First-principles data

According to SOGGA, V5Ga (space group Cmmm) has a density of states within about 0.2 eV of the Fermi level of 1.024 states/eV per atom.

At the r2SCAN level, KRbAsOF5 (space group Imm2, orthorhombic) shows a mean electronic relative permittivity of 2.037 and a long-wavelength refractive index (mean over directions) of 1.427.

According to MACE-MPA-0 (machine-learned potential), Ca4AsSbO (space group I4mm) (+1.6% biaxial strain in the (100) plane) has a lowest optical phonon at the zone centre (negative if imaginary) of 74.51 cm⁻¹.

According to LDA, InAlS3 (space group R32, rhombohedral) has a hole mass (harmonic mean over directions) of 0.652 m_e.

At the PBEsol level, Ti3Ge (space group Pm-3n, cubic) shows a density of states within about 0.2 eV of the Fermi level of 1.500 states/eV per atom, a shear modulus (Hill average) of 59.41 GPa, a Young's modulus (Hill average) of 155.4 GPa, an elastic constant C11 of 233.2 GPa, an elastic constant C12 of 85.58 GPa and an elastic constant C44 of 51.36 GPa.

According to r2SCAN+D3(BJ), Sb4Se4BrCl3 (space group P3m1) (-3.6% uniaxial strain along [1-100]) (remark: doubtful) has a mean distance to the nearest neighbour of 2.731 Å, a shortest distance from Sb to its first shell of neighbours of 2.671 Å, a longest distance from Sb to its first shell of neighbours of 3.055 Å and a mean transverse strain of 1.616 %.

At the HSE06 level, InAl6N7 (space group R3m, rhombohedral) (+1% uniaxial strain along [0001]) shows a theoretical band gap of 2.42 eV.

At the PBEsol level, KLaTi2O6 (space group C2/m, monoclinic) (-2% uniaxial strain along [010]) shows a lowest optical phonon at the zone centre (negative if imaginary) of 46.37 cm⁻¹, a mean electronic relative permittivity of 3.779 and a long-wavelength refractive index (mean over directions) of 1.944.

According to PBEsol, CdHg2Zn3Se6 (space group P3m1, trigonal) has a bulk modulus of 56 GPa.

At the HISS level, triclinic copper tungstate (remark: not the ground state) shows a magnetic moment of 0.17 μB per atom.

According to r2SCAN, Cu3SbTe4 (space group I-42m) has a volume of 27.9 Å³ per atom.

According to r2SCAN, AgCuHgSnTe4 (space group I-4, tetragonal) (at 8 GPa) (remark: doubtful: the gap is so narrow that the bands may be crossed or inverted) has a theoretical smallest direct gap of 0.059 eV.

At the optB88-vdW level, SnPb3STeSe2 (space group Pmm2, orthorhombic) shows a volume of 31.7 Å³ per atom.

At the r2SCAN level, Al5P2Sb2As (space group P1, triclinic) (remark: doubtful) shows an electron effective mass of 0.33 electron masses.

At the LDA level, Mg3Co2Cu (space group Cmmm, orthorhombic) shows a theoretical band gap of 0.00 eV.

At the PBEsol level, InGaAlBAsN3 (space group P1) shows a volume of 12.6 Å³ per atom.